Crystal  Space group  System  Method  Remark  Result  experimental value
SC16 AlAs(001) slab  -  film 3.5 angstroms in thickness  r2SCAN  -  ionization potential 5.86 eV  AlAs (F-43m): ionisation energy 6 eV
ordered Hf0.75Zr0.25S0.25Se1.75  Cm  -  PBE  doubtful: it includes the strain energy of another functional's geometry  E_form -1.41 eV per atom  -
CaZrS3  Pnma  -  HSE06@PBE  -  computed bandgap 1.48 eV  -
rock-salt LiCl  Fm-3m  (110) surface, 9.1 Å film  HSE06@PBE  -  electron affinity 1.41 eV  -